{"formula": "RbAgSe", "sg": "No. 62", "xc": "r2SCAN+rVV10", "magnetic moment per atom [μB/atom]": 0.00}
{"formula": "CaRhZnH", "sg": "No. 187", "xc": "GGA-PBEsol", "magnetic moment per atom [μB/atom]": 0.00}
{"formula": "Ba3CaTi4O12", "sg": "No. 107", "xc": "r²SCAN", "magnetic moment per atom [μB/atom]": 0.00}
{"formula": "Cs9Au2", "sg": "No. 148", "xc": "r²SCAN", "magnetic moment per atom [μB/atom]": 0.00}
{"formula": "K3NaBe2F8", "sg": "No. 164", "xc": "r²SCAN", "magnetic moment per atom [μB/atom]": 0.00}
{"formula": "P4O10", "sg": "R3c", "xc": "r²SCAN", "magnetic moment per atom [μB/atom]": 0.00}
{"formula": "K2PtCl4", "sg": "No. 123", "xc": "GGA-PBE", "magnetic moment per atom [μB/atom]": 0.00}
{"formula": "PbSn5N8", "sg": "No. 216", "xc": "HSE", "magnetic moment per atom [μB/atom]": 0.00}